| compound | symmetry | functional | average volume per atom [Å3/atom] |
|---|---|---|---|
| wurtzite AlP | P63mc | r2SCAN | 20.5 |